Computed values

Within ωB97M-V//PBE0-D3(BJ), the gas-phase reaction W(NEtMe)5 → W(NEtMe)4 + NEtMe (remark: not checked against measurements) is found to have a bond dissociation enthalpy at 298 K of 185.3 kJ/mol, a Gibbs energy of reaction at 298 K and 1 bar of 117 kJ/mol, a Gibbs energy of reaction at 500 K and 1 bar of 73 kJ/mol and a Gibbs energy of reaction at 700 K and 1 bar of 31 kJ/mol.